Calculated properties

(101)-oriented InAu4Sc5 surface (space group P4/mmm), 13.2 Å film by hybrid DFT (HSE06) -> E_vac − EF 3.65 eV
BiAgSF2 (space group Cmcm) by r2SCAN+SOC (remark: doubtful: it includes the strain energy of another functional's geometry) -> formation energy -1.36 eV per atom